Simulation summary

At the r2SCAN meta-GGA level, the Cu–N complex (Cu_i–N_O) in monoclinic hafnium oxide (space group No. 14) (charge +2, on the O site with 3 Hf at 2.04 to 2.14 Å, atom: Hf with 6 O at 2.04 to 2.22 Å, 1 N at 2.16 Å and 1 Cu at 2.56 Å, 2.2 Å from the defect) shows a net Bader charge on Hf in the ground state of 2.58 e and a change in Hf Bader charge relative to the perfect crystal of -0.08 e.